DFT results

When the band of the O-H stretch of weakly hydrogen-bonded OH bonded to Hf and Si (one mode per cell) at the reacting site after the step O-HfBr3* + H2S → O-HfBr2(SH)* + HBr (earlier: HfBr4 binds at O-H and loses Br as HBr) on α-cristobalite SiO2(101) slab bearing 4.9 single silanols (≡Si-OH) per square nanometer of surface (cell area 1.6 nm²) is calculated with r²SCAN+rVV10 (remark: such values missed their lab check in r2SCAN+rVV10; the product may have lower forms), the harmonic wavenumber is 3592 cm-1 and the harmonic wavenumber with D in place of H is 2615 cm-1. When O-site C paired with Al-site C in corundum (aluminum oxide) (charge 0, C1 symmetry, local vibrational mode: the 3rd highest of 3) is calculated with RPBE at r²SCAN's lattice (remark: its lab check passed, but had no case like this), the harmonic wavenumber is 955 cm-1. When a gain peak (mostly the Si-H stretch of SiH2 bonded to two O; the higher in wavenumber of 2 such) in the infrared difference spectrum (after less before, reacting groups only, field normal to the surface, 20 cm-1 line width) of the step O-H* + O-SiH3* → (O)2SiH2* + H2 (earlier: SiH3(NiPr2) binds at O-H and loses NiPr2 as HNiPr2) on amorphous InGaZnO4 slab bearing 6.9 OH per square nanometer of surface (cell area 1.2 nm²) is calculated with r²SCAN+rVV10 (remark: such values missed their lab check in r2SCAN+rVV10; one small patch, and a learned potential made the glass; the product may have lower forms), the harmonic wavenumber is 2212 cm-1. When the band of the O-C stretch of CH3 bonded to O (mixed with the Si-O stretch of O bonded to C and Si; 2 modes per cell) at the reacting site after the step Si-H* + SiPh(OMe)3 → Si-SiPh(OMe)2* + MeOH on H-saturated Si(100)-2×1 (two H per dimer, one on each Si) (cell area 1.2 nm²) is calculated with rev-vdW-DF2 (remark: the product may have lower forms), the harmonic wavenumber (intensity-weighted mean) is 1058 cm-1. We ran r²SCAN+rVV10 on the band of the bend of NH bonded to Hf and Si (one mode per cell) at the reacting site after the step N-H* + N-Hf(NH2)3* → (N)2Hf(NH2)2* + NH3 (earlier: HfCl4 binds at N-H and loses Cl as HCl, then NH3 replaces the grafted group's Cl with NH2, releasing HCl (three times)) on β-Si3N4(0001) with NH2 and NH coverages of 6.0 and 6.0 nm⁻² (cell area 1.5 nm²) (remark: such values missed their lab check in r2SCAN+rVV10; the product may have lower forms) and found that its harmonic wavenumber is 1039 cm-1. When the band of the bend of CH bonded to two C and Ru (the 2nd highest in wavenumber of 6 such; one mode per cell) at the reacting site after the step O-H* + RuCp2 → O-Ru(C5H5)* + CpH on hydroxylated monoclinic HfO2(-111), with 2.3 terminal OH and 2.3 bridging OH per nm² (1.3 nm² cell) is calculated with rev-vdW-DF2 (remark: such values missed their lab check in r2SCAN+rVV10; the product may have lower forms), the harmonic wavenumber is 1228 cm-1.